Calculated properties

- bare TiN(100), reaction LaCp3 → La(C5H5)2* + C5H5* (LaCp3 = tris(cyclopentadienyl)lanthanum) at a full inhibitor layer of aniline (bound by aniline → C6H6N* + ½ H2; 4.5 per nm²), 1.78 nm² cell, gas at 10 Pa: transition-state theory on r²SCAN+rVV10 (remark: not checked against measurements; a surface atom is drawn up, over an unknown barrier; from a constrained structure, not a true saddle; its electronic state is in doubt; the final products' energy is unknown; with estimated vibrations) log10(net TOF / s⁻¹) at 150 °C, without competing reactions -85.6, log10(net TOF / s⁻¹) at 250 °C, without competing reactions -69.5, log10(net TOF / s⁻¹) at 350 °C, without competing reactions -58.5
- hydroxylated wz-ZnO(0001) slab with a bridging OH surface density of 5.6 nm⁻², reaction Ru(dmbd)(CO)3 → Ru(dmbd)(CO)2* + CO (Ru(dmbd)(CO)3 = tricarbonyl(2,3-dimethylbutadiene)ruthenium), 1.08 nm² surface unit cell, gas-phase pressure of 10 Pa: transition-state theory on optB88-vdW//r²SCAN+rVV10 (remark: r2SCAN+rVV10 missed its lab check on sticking probabilities; a lower, reacted state exists; the polar slab has an unscreened field) log10(net TOF / s⁻¹) at 150 °C, without competing reactions -7.2, log10(net TOF / s⁻¹) at 250 °C, without competing reactions -6.2, log10(net TOF / s⁻¹) at 350 °C, without competing reactions -5.5, log10(net TOF / s⁻¹) at 450 °C, without competing reactions -4.9
- Si(100)-(2×1), with one H on each dimer atom, carrying the product of Mo(cht)(CO)3 → Mo(cht)(CO)2* + CO, reaction Mo(cht)(CO)2* + H2 → MoH(CO)2(cht·H)* (and then MoC9H10O2 leaves to the gas), 1.18 nm² cell, gas at 10 Pa: transition-state theory on rev-vdW-DF2//r²SCAN+rVV10 (remark: not checked against measurements; an upper limit; with estimated vibrations) log10(net TOF / s⁻¹) at 150 °C, without competing reactions -9.9, log10(net TOF / s⁻¹) at 250 °C, without competing reactions -7.3, log10(net TOF / s⁻¹) at 350 °C, without competing reactions -5.5, log10(net TOF / s⁻¹) at 450 °C, without competing reactions -4.2
- Pt (111), bare, reaction Hf(NMe2)4 → Hf(NMe2)3* + NMe2* (Hf(NMe2)4 = tetrakis(dimethylamido)hafnium) at a full inhibitor layer of butanal (bound by butanal → C4H7O* + ½ H2; 5.4 per nm²), 1.67 nm² surface unit cell, gas-phase pressure of 10 Pa: transition-state theory on rev-vdW-DF2//r²SCAN+rVV10 (remark: not checked against measurements; from a constrained structure, not a true saddle; the final products' energy is unknown; the reference layer relaxed to a lower form; with estimated vibrations) log10(net TOF / s⁻¹) at 150 °C, without competing reactions -51.3, log10(net TOF / s⁻¹) at 250 °C, without competing reactions -42.9, log10(net TOF / s⁻¹) at 350 °C, without competing reactions -37.2
- dimerized (100) face of Si0.5Ge0.5 (2×1 reconstruction, every dimer atom singly H-terminated), reaction Si-H* + GeCl4 → Si-GeCl3* + HCl, 1.22 nm² surface unit cell, gas-phase pressure of 10 Pa: transition-state theory on rev-vdW-DF2//r²SCAN+rVV10 (remark: this method missed its lab check on sticking probabilities; one random arrangement of the alloy; other bonds change too; with estimated vibrations) log10(net TOF / s⁻¹) at 150 °C, without competing reactions -13.3, log10(net TOF / s⁻¹) at 250 °C, without competing reactions -10.7, log10(net TOF / s⁻¹) at 350 °C, without competing reactions -8.8, log10(net TOF / s⁻¹) at 450 °C, without competing reactions -7.5
- bare TiSi2(001) in the C54 phase, reaction C5H4N* + H2 → pyridine + H* at a full inhibitor layer of pyridine (bound by pyridine → C5H4N* + H*; 3.8 per nm²), 1.57 nm² surface unit cell, gas-phase pressure of 10 Pa: transition-state theory on r²SCAN+rVV10 (remark: this method missed its lab check on layers' densities and losses; a higher saddle may lie on the way; may be too slow, as its settled product isn't used; other bonds change too; the loss may only thin the layer; the slab has a lower form) log10(net TOF / s⁻¹) at 150 °C, without competing reactions -14.6, log10(net TOF / s⁻¹) at 250 °C, without competing reactions -10.4, log10(net TOF / s⁻¹) at 350 °C, without competing reactions -7.9, log10(net TOF / s⁻¹) at 450 °C, without competing reactions -6.3
- hydroxylated rutile SnO2 (110) slab with 4.7 terminal OH/nm² and 4.7 bridging OH/nm², reaction O-[C3H9Si]* + HfCl4 → O-HfCl3* + [C3H9Si]Cl at a full inhibitor layer of (dimethylamino)trimethylsilane (bound by SiMe3(NMe2) + H* → SiC3H9* + C2H7N; 2.3 per nm²), less one molecule per cell,, 1.29 nm² surface unit cell, gas-phase pressure of 10 Pa: transition-state theory on HSE06-D3(BJ)//r²SCAN+rVV10 (remark: not checked against measurements; from a constrained structure, not a true saddle; sensitive to the slab's thickness; with estimated vibrations) log10(net TOF / s⁻¹) at 150 °C, without competing reactions -17.4, log10(net TOF / s⁻¹) at 250 °C, without competing reactions -11.6, log10(net TOF / s⁻¹) at 350 °C, without competing reactions -7.6
- amorphous SiO2 with 4.1 OH per 100 Å² of surface, reaction O-[C5H10F3Si]* + HfCl4 → O-HfCl3* + [C5H10F3Si]Cl at a full inhibitor layer of (dimethylamino)dimethyl(3,3,3-trifluoropropyl)silane (bound by SiMe2(C2H4CF3)(NMe2) + H* → SiC5H10F3* + C2H7N; 2.1 per nm²), 1.45 nm² surface unit cell, gas-phase pressure of 10 Pa: transition-state theory on r²SCAN+rVV10 (remark: not checked against measurements; one patch of a glass that a learned potential made; the slab has a lower form; with estimated vibrations) log10(net TOF / s⁻¹) at 150 °C, without competing reactions -15.7, log10(net TOF / s⁻¹) at 250 °C, without competing reactions -12.8, log10(net TOF / s⁻¹) at 350 °C, without competing reactions -10.8
- bare Cu(111), reaction Ta(NtBu)(NMe2)3 → C10H26N4Ta* + H* (by C-H scission; Ta(NtBu)(NMe2)3 = (tert-butylimido)tris(dimethylamido)tantalum) at a full inhibitor layer of aniline (bound by aniline → C6H6N* + ½ H2; 5.4 per nm²), less one molecule per cell,, 1.48 nm² cell, gas at 10 Pa: transition-state theory on r²SCAN+rVV10 (remark: not checked against measurements; a product has no bond to the surface, and might desorb; assumes that the H is carried off; with estimated vibrations) log10(net TOF / s⁻¹) at 150 °C, without competing reactions -17.6, log10(net TOF / s⁻¹) at 250 °C, without competing reactions -15.2, log10(net TOF / s⁻¹) at 350 °C, without competing reactions -13.5
- Cu2O(100) with 5.6 bridging OH per nm² (a model of copper's native oxide), reaction HfCl4 → HfCl4* (between the inhibitors) at a full inhibitor layer of 3-hexyne (bound by hexyne + H* → C6H11*; 2.8 per nm²), 1.43 nm² cell, gas at 10 Pa: transition-state theory on r²SCAN+rVV10 (remark: not checked against measurements; a lower path may exist; from a constrained structure, not a true saddle; the top may be a constrained point on the way into the layer; with estimated vibrations) log10(net TOF / s⁻¹) at 150 °C, without competing reactions -4.7, log10(net TOF / s⁻¹) at 250 °C, without competing reactions -1.3, log10(net TOF / s⁻¹) at 350 °C, without competing reactions -0.6
- Ru (0001), bare, reaction Ru(tmm)(CO)3 → C7H5O3Ru* + H* (by C-H scission; Ru(tmm)(CO)3 = tricarbonyl(trimethylenemethane)ruthenium) at a full inhibitor layer of FC6H4NH2 (bound by FC6H4NH2 → C6H5NF* + ½ H2; 2.5 per nm²), less one molecule per cell,, 1.57 nm² surface unit cell, gas-phase pressure of 10 Pa: transition-state theory on r²SCAN+rVV10 (remark: not checked against measurements; from a constrained structure, not a true saddle; the rate leaves out the wait in a deeper state, so may be far too fast; the top may be a constrained point on the way into the layer; with estimated vibrations) log10(net TOF / s⁻¹) at 150 °C, without competing reactions -0.4, log10(net TOF / s⁻¹) at 250 °C, without competing reactions -0.6, log10(net TOF / s⁻¹) at 350 °C, without competing reactions -0.7
- clean a-HfO2 surface, reaction Mo(CO)6 → MoC6O6* (in which its C bonds to the surface's O), 1.19 nm² surface unit cell, gas-phase pressure of 10 Pa: transition-state theory on optB88-vdW//r²SCAN+rVV10 (remark: r2SCAN+rVV10 missed its lab check on sticking probabilities; one patch of a glass that a learned potential made; the product can fall back, so it assumes a further step that takes 1 s) log10(net TOF / s⁻¹) at 150 °C, without competing reactions -2.7, log10(net TOF / s⁻¹) at 250 °C, without competing reactions -5.1, log10(net TOF / s⁻¹) at 350 °C, without competing reactions -6.6, log10(net TOF / s⁻¹) at 450 °C, without competing reactions -7.7
- adsorbate-free (010) face of NiSi (Miller indices referred to the Pnma cell with b shortest), reaction Hf(NMe2)4 → C8H23HfN4* + H* (by C-H scission; Hf(NMe2)4 = tetrakis(dimethylamido)hafnium) at a full inhibitor layer of butanethiol (bound by BuSH → C4H9S* + H*; 4.4 per nm²), less one molecule per cell,, 1.13 nm² surface unit cell, gas-phase pressure of 10 Pa: transition-state theory on r²SCAN+rVV10 (remark: not checked against measurements; a product has no bond to the surface, and might desorb; assumes that the H is carried off; crowded by its periodic images; the inhibitors move aside, over an unknown barrier; the reference layer relaxed to a lower form; the slab has a lower form; with estimated vibrations) log10(net TOF / s⁻¹) at 150 °C, without competing reactions -23.1, log10(net TOF / s⁻¹) at 250 °C, without competing reactions -20.3, log10(net TOF / s⁻¹) at 350 °C, without competing reactions -18.3
- amorphous Si3N4 with 4.3 NH2 and 4.3 NH per nm², reaction N-H* + CCTBA → N-Co2(CO)6(C6H10·H)* (with further changes of bonds; CCTBA = dicobalt hexacarbonyl tert-butylacetylene), 1.16 nm² cell, gas at 10 Pa: transition-state theory on ωB97M-V//r²SCAN+rVV10 (remark: r2SCAN+rVV10 missed its lab check on sticking probabilities; a higher saddle may lie on the way; a lower path may exist; a lower, reacted state exists; its edge-sharing tetrahedra may be unusually reactive; its electronic state is in doubt; one patch of a glass that a learned potential made; other bonds change too; the product can fall back, so it assumes a further step that takes 1 s; the slab has a lower form; with estimated vibrations) log10(net TOF / s⁻¹) at 150 °C, without competing reactions -15.6, log10(net TOF / s⁻¹) at 250 °C, without competing reactions -12.9, log10(net TOF / s⁻¹) at 350 °C, without competing reactions -12.6, log10(net TOF / s⁻¹) at 450 °C, without competing reactions -12.7
- wurtzite-structure (B4) CoO(0001) with 5.7 bridging OH per nm², standing in for the native oxide of cobalt, reaction [C4H9O3P]* + Ru(tmm)(CO)3 → [C4H9O3P]Ru(tmm)(CO)2* + CO (Ru(tmm)(CO)3 = tricarbonyl(trimethylenemethane)ruthenium) at a full inhibitor layer of butylphosphonic acid (bound by BuPO3H2 → PC4H10O3* + H*; 2.8 per nm²), less one molecule per cell,, 1.40 nm² surface unit cell, gas-phase pressure of 10 Pa: transition-state theory on r²SCAN+rVV10 (remark: not checked against measurements; an unconfirmed saddle; with estimated vibrations) log10(net TOF / s⁻¹) at 150 °C, without competing reactions -13.8, log10(net TOF / s⁻¹) at 250 °C, without competing reactions -11.2, log10(net TOF / s⁻¹) at 350 °C, without competing reactions -9.5
- amorphous Al2O3 with 7.2 OH per 100 Å² of surface, reaction C5H7O2* + H2O → Hacac + OH* at a full inhibitor layer of acetylacetone (enol) (bound by Hacac + OH* → C5H7O2* + H2O; 3.6 per nm²), 1.11 nm² surface unit cell, gas-phase pressure of 10 Pa: transition-state theory on ωB97M-V//r²SCAN+rVV10 (remark: r2SCAN+rVV10 missed its lab check on layers' densities and losses; one patch of a glass that a learned potential made; the loss may only thin the layer; the slab has a lower form; the top comes before the co-reactant splits) log10(net TOF / s⁻¹) at 150 °C, without competing reactions -4.6, log10(net TOF / s⁻¹) at 250 °C, without competing reactions -3.4, log10(net TOF / s⁻¹) at 350 °C, without competing reactions -2.6, log10(net TOF / s⁻¹) at 450 °C, without competing reactions -1.9
- disordered RuO2 adlayer on Ru(0001) with surface OH coverage of 3.8 per nm² (model of native RuOx on Ru), reaction HfCpCl3 → Hf(C5H5)Cl2* + Cl* (HfCpCl3 = trichloro(cyclopentadienyl)hafnium), 1.57 nm² surface unit cell, gas-phase pressure of 10 Pa: transition-state theory on rev-vdW-DF2//r²SCAN+rVV10 (remark: this method missed its lab check on sticking probabilities; a structure isn't fully relaxed; an unconfirmed saddle; includes a change of the surface's moments; its electronic state is in doubt; one patch of a glass that a learned potential made; the product can fall back, so it assumes a further step that takes 1 s; with estimated vibrations) log10(net TOF / s⁻¹) at 150 °C, without competing reactions 2.5, log10(net TOF / s⁻¹) at 250 °C, without competing reactions 1.2, log10(net TOF / s⁻¹) at 350 °C, without competing reactions -1.4, log10(net TOF / s⁻¹) at 450 °C, without competing reactions -3.3
- W (110), bare, reaction Hf(NMe2)4 → C8H23HfN4* + H* (by C-H scission; Hf(NMe2)4 = tetrakis(dimethylamido)hafnium) at a full inhibitor layer of FC6H4NH2 (bound by FC6H4NH2 → C6H5NF* + ½ H2; 2.7 per nm²), less one molecule per cell,, 1.48 nm² surface unit cell, gas-phase pressure of 10 Pa: transition-state theory on optB88-vdW//r²SCAN+rVV10 (remark: not checked against measurements; assumes that the H is carried off; with estimated vibrations) log10(net TOF / s⁻¹) at 150 °C, without competing reactions 3.7, log10(net TOF / s⁻¹) at 250 °C, without competing reactions 1.8, log10(net TOF / s⁻¹) at 350 °C, without competing reactions 0.5
- Mo (110), bare, reaction Mo(CO)6 → Mo(CO)5* + CO* at a full inhibitor layer of 3-hexyne (bound by hexyne → C6H9* + ½ H2; 3.3 per nm²), 1.54 nm² surface unit cell, gas-phase pressure of 10 Pa: transition-state theory on optB88-vdW//r²SCAN+rVV10 (remark: not checked against measurements; an unconfirmed saddle; with estimated vibrations) log10(net TOF / s⁻¹) at 150 °C, without competing reactions -20.1, log10(net TOF / s⁻¹) at 250 °C, without competing reactions -17.0, log10(net TOF / s⁻¹) at 350 °C, without competing reactions -14.8
- Rh (111), bare, reaction MoCl5 → MoCl4* + Cl* at a full inhibitor layer of (dimethylamino)trimethylsilane (bound by SiMe3(NMe2) → SiC5H14N* + ½ H2; 2.0 per nm²), 0.99 nm² surface unit cell, gas-phase pressure of 10 Pa: transition-state theory on optB88-vdW//r²SCAN+rVV10 (remark: not checked against measurements; an unconfirmed saddle; its electronic state is in doubt; r2SCAN+rVV10's magnetism here may be an artefact; the inhibitors move aside, over an unknown barrier; the product can fall back, so it assumes a further step that takes 1 s; with estimated vibrations) log10(net TOF / s⁻¹) at 250 °C, without competing reactions -3.9, log10(net TOF / s⁻¹) at 400 °C, without competing reactions -2.9, log10(net TOF / s⁻¹) at 550 °C, without competing reactions -2.3
- Mo native oxide, modeled as a-MoO3 with 4.1 OH/nm², reaction O-H* + Ru(EtCp)2 → O-Ru(EtCp)* + EtCpH (Ru(EtCp)2 = bis(ethylcyclopentadienyl)ruthenium) at a full inhibitor layer of (dimethylamino)trimethylsilane (bound by SiMe3(NMe2) + H* → SiC3H9* + C2H7N; 2.7 per nm²), less one molecule per cell,, 1.46 nm² surface unit cell, gas-phase pressure of 10 Pa: transition-state theory on HSE06-D3(BJ)//r²SCAN+rVV10 (remark: not checked against measurements; a lower path may exist; from a constrained structure, not a true saddle; one patch of a glass that a learned potential made; with estimated vibrations) log10(net TOF / s⁻¹) at 150 °C, without competing reactions -23.5, log10(net TOF / s⁻¹) at 250 °C, without competing reactions -19.2, log10(net TOF / s⁻¹) at 350 °C, without competing reactions -16.3
- Ir (111), bare, reaction MoO2Cl2 → MoO2Cl* + Cl* at a full inhibitor layer of (dimethylamino)trimethylsilane (bound by SiMe3(NMe2) → SiC5H14N* + ½ H2; 1.9 per nm²), less one molecule per cell,, 1.59 nm² surface unit cell, gas-phase pressure of 10 Pa: transition-state theory on r²SCAN+rVV10 (remark: not checked against measurements; the product can fall back, so it assumes a further step that takes 1 s; with estimated vibrations) log10(net TOF / s⁻¹) at 250 °C, without competing reactions 2.0, log10(net TOF / s⁻¹) at 400 °C, without competing reactions 1.6, log10(net TOF / s⁻¹) at 550 °C, without competing reactions 1.4
- bare NiAl(110), reaction BuSH → SBu* + H* (by S-H scission; BuSH = butanethiol), 0.92 nm² cell, gas at 10 Pa: transition-state theory on r²SCAN+rVV10 (remark: this method missed its lab check on sticking probabilities; an unconfirmed saddle; assumes that the H is carried off; with estimated vibrations) log10(net TOF / s⁻¹) at 150 °C, without competing reactions 4.4, log10(net TOF / s⁻¹) at 250 °C, without competing reactions 4.4, log10(net TOF / s⁻¹) at 350 °C, without competing reactions 4.2, log10(net TOF / s⁻¹) at 450 °C, without competing reactions 3.9